the gas-phase ion-pair formation e⁻ + GaMe2(NMe2) → GaMe2⁻ + NMe2⁺ (rearranged) + e⁻ by ωB97M-V//ωB97X-D3(BJ) (remark: not checked against measurements) -> 0 K thermochemical threshold energy 8.18 eV
gas-phase dissociative ionization e⁻ + Sn(OH)(iPr-amd) → Sn(iPr-amd) + OH⁺ + 2 e⁻, iPr-amd: N,N'-diisopropylacetamidinato by B2GP-PLYP-D3(BJ)//ωB97X-D3(BJ) (remark: not checked against measurements) -> 0 K thermochemical threshold energy 16.83 eV
gas-phase dissociative ionization e⁻ + Hf(vinyl)4 → Hf(vinyl)3⁺ + C2H3 + 2 e⁻ by CCSD(T)//ωB97X-D3(BJ) (remark: not checked against measurements) -> 0 K thermochemical threshold energy 9.40 eV
the gas-phase ion-pair formation e⁻ + Sn(hmds)(OH) → Sn(OH)⁺ + hmds⁻ + e⁻, hmds: bis(trimethylsilyl)amido by B2GP-PLYP-D3(BJ)//ωB97X-D3(BJ) (remark: not checked against measurements) -> 0 K thermochemical threshold energy 7.75 eV
the gas-phase dissociative electron attachment e⁻ + Sn(GeH3)Cl3 → SnCl3 + GeH3⁻ by CCSD(T)//ωB97X-D3(BJ) (remark: not checked against measurements) -> 0 K thermochemical threshold energy 1.10 eV
the gas-phase dissociative electron attachment e⁻ + MnCp(CO)(NCMe) → Mn(CO)(NCMe)⁻ + Cp, NCMe: acetonitrile by B2GP-PLYP-D3(BJ)//ωB97X-D3(BJ) (remark: not checked against measurements; a ground state's spin is unsure; spin-contaminated) -> 0 K thermochemical threshold energy 2.45 eV
gas-phase dissociative electron attachment e⁻ + VCpF → VF + Cp⁻ by ωB97M-V//ωB97X-D3(BJ) (remark: not checked against measurements) -> 0 K thermochemical threshold energy 2.77 eV
gas-phase dissociative electron attachment e⁻ + BCl(NMe2)2 → BCl(NMe2)⁻ + NMe2 by CCSD(T)//ωB97X-D3(BJ) (remark: not checked against measurements) -> 0 K thermochemical threshold energy 4.18 eV